Simulation summary

## Au2 Ga5 Sr1 (space group P4mm)
r2SCAN+rVV10, from the Fermi surface results
mean plasma frequency: 5.61 eV

## S1 Se3 Ti3 (space group P6₃/m)
r2SCAN, from the Fermi surface results
mean plasma frequency: 1.73 eV

## Ca7Zn4Ga4 (space group Immm)
r2SCAN+rVV10, from the Fermi surface results
mean plasma frequency: 3.92 eV

## Ru6 Sb3 Ti5 (space group R3m)
r2SCAN, from the Fermi surface results
mean plasma frequency: 1.79 eV

## CrB-type NbB (space group Cmcm)
r2SCAN, from the Fermi surface results
mean plasma frequency: 4.91 eV

## Ga2 Ru1 (space group I4/mmm)
r2SCAN+rVV10, from the Fermi surface results
mean plasma frequency: 1.67 eV

## CrB-type scandium monosilicide
r2SCAN, from the Fermi surface results
mean plasma frequency: 4.05 eV

## P1 Pd1 Sr1 (space group P6̄m2)
r2SCAN, from the Fermi surface results
mean plasma frequency: 4.84 eV

## HfSi (hafnium monosilicide) (space group Cmcm)
r2SCAN, from the Fermi surface results
mean plasma frequency: 3.87 eV

## Hf1 Ta1 Te6 (space group Pm)
r2SCAN+rVV10, from the Fermi surface results
mean plasma frequency: 4.24 eV

## As1 Fe1 Ni1 (space group P6̄2m)
r2SCAN, from the Fermi surface results
mean plasma frequency: 2.19 eV

## B1 Ir1 Sr1 (space group Cmce)
r2SCAN, from the Fermi surface results
mean plasma frequency: 2.47 eV

## Lu2 Pb1 Pd2 (space group P4/mbm)
r2SCAN+rVV10, from the Fermi surface results
mean plasma frequency: 4.71 eV

## Te1 Zr3 (space group I4̄)
r2SCAN, from the Fermi surface results
mean plasma frequency: 1.36 eV

## Li4ZnAl3 (space group R3m)
r2SCAN, from the Fermi surface results
mean plasma frequency: 5.26 eV

## Ge3 Y4 (space group I4̄3d)
r2SCAN, from the Fermi surface results
mean plasma frequency: 0.63 eV